Calculated properties

[DFT-r2SCAN] ScTi2Pt9 (P4/mmm): real relative permittivity (n² − k²) at 633 nm = 22, imaginary part of the dielectric constant at a wavelength of 633 nm = 38
[DFT-r2SCAN] monoclinic Ac2(CN2)Se2 (C2/m, No. 12): me* (DOS) = 3.6 m0, effective density of states for electrons at T = 300 K = 1.7e+20 cm⁻³, energy difference between the first and second conduction bands = 0.58 eV, valence-band hole effective mass = 1.2 m0, DOS effective mass m*_DOS (holes) = 3.3 m0, VB effective density of states at 300 K = 1.5e+20 cm⁻³
[DFT-r2SCAN] monoclinic Li4Hg4In3 (P2/m, No. 10): heat of formation = -0.29 eV/atom
[r2SCAN+U] Sr2CoTiO6 (P4/mmm): σ_abs/V for a small spherical nanoparticle in water at λ = 400–700 nm = 20 μm²/μm³, σ_abs/V for a small spherical nanoparticle in water at λ = 700–1350 nm = 6.3 μm²/μm³